Computed values

* α-cristobalite SiO2(101) terminated by 4.9 non-geminal single silanol groups per nm², reaction O-VO(OiPr)2* + H2O → O-VO(OH)(OiPr)* + iPrOH (co-reactant's ligand exchange; following O-H* + VO(OiPr)3 → O-VO(OiPr)2* + iPrOH; the grafted V is bonded to one O of the surface), 1.63 nm² supercell: r²SCAN+rVV10 (remark: the reference surface relaxed to a lower form) d_V-O (new bond, final state) 1.79 angstrom, d_H-O (new bond, final state) 0.98 angstrom